First-principles data

Pt2InSe3 [#164] by r2SCAN -> net magnetization 0.00 μB per atom
In5Bi3 (1 0 3) [#140] by r2SCAN+rVV10 -> E_surf 0.49 J/m²